Simulation summary

Q: What does r2SCAN+rVV10 give for the (010) 180° DW in polar Pca21-phase HfO2 (at -1% equibiaxial strain across the polar axis, tetragonal pattern retained and polar layers in register) (remark: not checked against measurements)?
A: The calculated E_g (of a single domain, on the supercell's k-mesh) is 5.0 eV, the calculated E_g (with the walls, on the supercell's k-mesh) is 4.9 eV, the valence-band offset relative to a single domain is 0.12 eV and the ΔE_c relative to a single domain is 0.02 eV.

Q: What does HSE06 on r2SCAN+rVV10 geometries give for the (31-40) 180° domain wall in wurtzite MgSe (kinked IDB*, kink spacing 3½ cells, migrating by kink motion) (remark: not checked against measurements; small changes of the gap are unreliable)?
A: The calculated E_g (of a single domain, on the supercell's k-mesh) is 3.6 eV, the calculated E_g (with the walls, on the supercell's k-mesh) is 3.6 eV, the valence-band offset relative to a single domain is 0.07 eV and the ΔE_c relative to a single domain is 0.02 eV.

Task: estimate the CCSD(T)//ωB97X-D3(BJ) result for gaseous LiH (name: lithium hydride) (remark: more diffuse functions might bind the anion more).
Answer: electron affinity (adiabatic) 0.33 eV

Q: What does r2SCAN with a full core hole give for an O atom (of a hydroxyl; neighbours Zn at 2.02 Å (which has 5 O), Zn at 2.03 Å (4 O), In at 2.45 Å (6 O); H at 0.973 Å; 0.97 Å from the defect) at interstitial H (charge +1; as a hydroxyl; nearest metals Zn at 2.4 Å, In at 2.5 Å, Zn at 2.5 Å, In at 2.6 Å and In at 2.6 Å) in amorphous oxide with a metal composition of In:Ga:Zn = 4:2:3 (1 eV line broadening, absolute energy scale set by the measured peak of ZnO) (remark: such values missed their lab check; a learned potential made the glass)?
A: The rising-edge energy at 0.25 Mb in the O K-edge absorption spectrum is 533.22 eV, the O K-edge absorption centroid position in the 528–548 eV window is 539.22 eV, the 1st peak energy in O K-XANES (of 2 peaks) is 536.1 eV and the O K-edge absorption peak energy (2nd of 2 peaks) is 537.7 eV.

Q: What does HSE06 ΔSCF on r2SCAN+rVV10 geometries give for a Ga atom (bonded to 3 C, and to O of the surface) of intact adsorbed GaMe3 on bare amorphous InGaZnO4 (coverage 0.86 per nm²) (remark: its lab check passed, but had no case like this; one small patch, and a learned potential made the glass; at best metastable, as a reacted form is lower)?
A: The E_B(Ga 2p3/2) − E_B(substrate Ga 2p3/2) is -0.94 eV.

Task: estimate the r2SCAN+rVV10 result for a rutile-based superlattice of TiO2 and HfO2 layered parallel to the (110) plane (fully relaxed P-1 cell, repeat of 2 + 1 cation layers) (remark: not checked against measurements; the rutile cell can't hold a distortion that may lower it).
Answer: O weight at the valence band maximum (VBM) 0.99, CBM Ti fraction 0.92 and CBM O fraction 0.05

Task: estimate the r2SCAN + Landauer transport result for the bcc molybdenum (001) junction containing 6.7 oxygen atoms per square nanometre at the interface (stacking from bottom to top, close-packed rows parallel) (remark: this method missed its lab check on sharp joins of pure metals; an idealized interface; it has moments that may be an artifact).
Answer: specific resistance 0.505 fΩ m², mean probability of electron backscattering at the interface 38.6 % and areal Landauer conductance 0.7634 ×10¹⁵ S/m²

Task: estimate the r2SCAN ΔSCF on r2SCAN+rVV10 geometries result for a C atom (in C3H7O; bonded to 3 H and C; one of 2 alike) of reacted acetone (turned into C3H7O (with H from the slab, on Ru)) on Ru(0001) surface with a monolayer of hydrogen adsorbed at fcc hollow sites (areal coverage of 0.99 per square nanometer) (remark: not checked against measurements; other products may be lower).
Answer: initial-state part of the C 1s shift (relative to C bonded to 3 H and C in gaseous acetone, after adding the adsorbate-free surface's work function) 0.47 eV

Q: What does HSE06 at r2SCAN's lattice give for B on Mg's site next to a vacancy of O in MgO [Fm-3m] (charge +3, Cs symmetry, local vibrational mode: the highest of 4, mainly a stretch of O-B) (remark: its lab check passed, but had no case like this)?
A: The ω_harm is 1208 1/cm.

Task: estimate the rev-vdW-DF2//r2SCAN+rVV10 result for HfCl4 adsorbed on a full inhibitor layer of tris(dimethylamino)(methyl)silane (bound by SiMe(NMe2)3 + H* → SiC5H15N2* + C2H7N; 1.4 per nm²) on amorphous SiO2 surface bearing 4.1 OH groups per nm² (simulation cell cross-section 1.45 nm²) (remark: not checked against measurements; one patch of a glass that a learned potential made; the slab has a lower form).
Answer: molecular ΔE_ads (negative for binding) -0.62 eV

Q: What does rev-vdW-DF2 give for SiF2I* dissociation to SiF2* + I* on the CoSi(100) surface exposing both Co and Si (remark: this method missed its lab check)?
A: The forward barrier E_a,fwd, referenced to the adsorbed reactant is 0.19 eV.

Task: estimate the r2SCAN molecular dynamics result for the O primary knock-on atom (PKA) in disilicon dinitride oxide (Si2N2O) (sinoite-type, a > b > c, coordinated by 2 Si, 200-atom cell, T = 0 K, initial velocity along [-0.25 0.08 -1], 75° from a bond vector toward a neighbor, aimed to miss the Si atom 4.8 Å ahead by 0.5 Å, one run at a recoil energy of 10.9 eV).
Answer: displacement of the primary knock-on atom from its lattice site at 28.46 fs 2.09 angstrom, displacement of the primary knock-on atom from its lattice site at 43.97 fs 2.42 angstrom, displacement of the primary knock-on atom from its lattice site at 61.51 fs 2.53 angstrom, displacement of the primary knock-on atom from its lattice site at 93.09 fs 2.55 angstrom, displacement of the primary knock-on atom from its lattice site at 138.7 fs 2.32 angstrom and displacement of the primary knock-on atom from its lattice site at 208.87 fs 2.23 angstrom